Compound & Symmetry & System & Method & Remark & Result & experimental value \\
\hline
MnSnNSb & P3m1 & - & GGA-PBEsol & - & lattice constant a 3.505 Å; c-axis length 7.563 Å; crystallographic density Dx 6.385 g/cm³; mean NN distance 2.138 Å & - \\
Cr4OS3Br4 & Pmm2 & - & rev-vdW-DF2 & - & lattice constant a 3.442 Å; b 4.588 Å; c-axis length 16.07 Å; crystallographic density Dx 4.186 g/cm³; mean NN distance 2.347 Å & - \\
MoP & P-6m2 & - & revPBE & - & average DOS within approximately ±0.2 eV of the Fermi level 0.411 states/eV per atom; average vF 5.928 10⁵ m/s & - \\
Hf3Nb3Al2C4 & P3m1 & - & GGA-PBEsol & - & mean atomic volume 14 Å3/atom & - \\
Ru4Pt2NiAl7 & P4mm & -2.4% axial strain along [110] at fixed cross-section & MACE-MPA-0 (machine-learned potential) & - & elastic strain energy 8.625 meV per atom; uniaxial stress (+ tensile, − compressive) -8.751 GPa & - \\
tetragonal perovskite lead(II) titanate & - & - & GGA-PBEsol & - & calculated band gap 1.6 eV & - \\
In2Ga2SSe3 & P3m1 & (0001) plane strained biaxially by -1% & PBE+D3(BJ) & - & relative change in the (0001) interplanar spacing 0.575 % & - \\
perovskite BaZrS3 & Pnma & -4.5% biaxial strain in the (010) plane, other dimensions held & GGA-PBE & - & calculated band gap 0.8 eV & unstrained BaZrS3 (perovskite, Pnma): band gap 1.73 eV (direct, UV-Vis and photoluminescence) \\
AlB3N2P2 & Imm2 & - & GFN1-xTB (tight binding) & doubtful: it relaxed to a cell whose proportions differ from the given one's by over 8% & mean atomic volume 13 Å3/atom & - \\
Pt3Ag & Cmmm & -1.5% axial strain along [001] at fixed cross-section & GGA-PBEsol & - & mean NN distance 2.706 Å; shortest bond length from Pt to its first coordination sphere 2.706 Å; longest Pt–X distance (X = first-shell neighbor) 2.784 Å & - \\
2H-tungsten(IV) selenide & P6_3/mmc & (0001) plane strained biaxially by -3.6% & optB88-vdW & - & lowest Γ-point phonon frequency excluding acoustic modes (imaginary reported as negative) 20.56 cm⁻¹ & - \\
Sn3GeO8 & C2/m & - & GGA-PBE & - & hole conductivity effective mass (directional harmonic mean) 1.477 m_0 & - \\